First-principles data

[r2SCAN] bikitaite (LiAlSi2O6·H2O) [P1, triclinic] (remark: signs depend on the cell's orientation): 12 component of the linear electro-optic tensor r = -0.07 pm/V, 32 component of the linear electro-optic tensor r = -0.06 pm/V, 43 component of the linear electro-optic tensor r = -0.05 pm/V, 51 component of the linear electro-optic tensor r = 0.03 pm/V, 22 component of the linear electro-optic tensor r = 0.02 pm/V, 13 component of the linear electro-optic tensor r = 0.00 pm/V